Calculated properties

Q: What does r2SCAN+rVV10 give for the (0001) surface of AlN, three quarters of its topmost aluminum atoms capped by NH2 and the remainder by NH3, after exchanging 6.0 NH2 per square nanometer for chlorine (1.00 nm² cell) (remark: a rebuilt layer, which a real surface needn't reach; from a provisional projection; the polar slab has an unscreened field)?
A: The average Cl–Al ICOHP of added Cl bonded to 1 Al is -6.73 eV and the mean ICOBI per Cl–Al bond, added Cl with 1 Al neighbours is 0.76.